Calculated properties

Compound; Space group; Theory; Remark; Electron band mass [m_e]
SnGa2MgAs4; I-42m, tetragonal; r2SCAN+D3(BJ); -; 0.06
Sc4Ba3O9; R-3, rhombohedral; r2SCAN+D3(BJ); doubtful: the cell's symmetry or starting geometry may have kept it from a lower structure; 1.80
AlGaBAs3; Imm2, orthorhombic; DFT (r2SCAN); doubtful; 0.18
ZnCdGeSe4; I-4; DFT (PBEsol); -; 0.16
ZnSiN2; R-3m, rhombohedral; DFT (PBEsol); -; 0.43
AlGaInN3; Cm, monoclinic; DFT (r2SCAN); -; 0.18
AgYSe2; P-3m1, trigonal; DFT (PBEsol); -; 0.42
ordered Rb0.5Cs0.5YS2; P-6m2, hexagonal; hybrid DFT (HSE06); -; 0.52
ZrP2O6F2; P-3m1, trigonal; vdW-DF-cx; -; 0.97
ordered Sc0.625Ga0.375N; Immm, orthorhombic; DFT (PBEsol); doubtful; 0.29
InScRb2IBr5; P1, triclinic; DFT (PBEsol); doubtful; 0.99
ordered Mg0.75Zn0.25S0.25Te0.75; R3m, rhombohedral; mBEEF; -; 0.24
SnCs2Sb2; Ibam, orthorhombic; DFT (PBEsol); -; 0.91
Ba3Br2Cl4; Amm2, orthorhombic; r2SCAN+D3(BJ)-ATM; -; 0.63
Mg4CsP3; P4/mmm, tetragonal; DFT (PBEsol); doubtful; 0.34
HgCd2Mg3Se6; P3m1, trigonal; DFT (LDA); -; 0.07
LiInS2; P-4m2; HSEsol; -; 0.24
InB3N4; P-43m, cubic; DFT (LDA); -; 0.90
La4Ba3O9; R3, rhombohedral; BEEF-vdW; -; 0.66
Sr2SiO4; I4/mmm, tetragonal; DFT (r2SCAN); -; 0.55
ordered LiIn0.5Ga0.5Te2; I-42m, tetragonal; hybrid DFT (HSE06); -; 0.16
Cs4Na2PAs; P-6m2; DFT (r2SCAN); -; 0.19
IrScLiSb; F-43m, cubic; DFT (LDA); -; 0.39
PtSnHfSe6; R3, rhombohedral; r2SCAN+D3(BJ); -; 1.22